Calculated properties

- O at the interface of a Σ13 (320)[001] symmetric tilt bicrystal of fcc Cu, interstitially segregated, 1.45 solute atoms per square nanometre: r²SCAN shortest oxygen-copper distance 2.04 Å, q_Bader(O solute) -1.14 e, change in grain boundary normal expansion with respect to the clean boundary 0.08 Å